DFT results

hexagonal Mg$_2$TaAlB$_8$ (space group P6/mmm) by HSE06 -> N(E) within ~0.4 eV of E$_F$ 0.133 states/eV per atom, modulus of rigidity (Hill average) 157.1 GPa, aggregate Young's modulus Y (VRH) 372.1 GPa, elastic stiffness coefficient c$_{11}$ 602.9 GPa, elastic stiffness coefficient c$_{12}$ 69.13 GPa, elastic stiffness coefficient c$_{13}$ 18.29 GPa
orthorhombic Ta$_2$VCN$_2$ (space group Ama2) by r2SCAN -> N(E) within ~0.4 eV of E$_F$ 0.279 states/eV per atom
tetragonal Ti$_4$Zn (space group I4/mmm) by r2SCAN -> N(E) within ~0.4 eV of E$_F$ 1.149 states/eV per atom
orthorhombic Nb$_{11}$Os (space group Immm), at p = 3 GPa by r2SCAN+SOC -> N(E) within ~0.4 eV of E$_F$ 1.058 states/eV per atom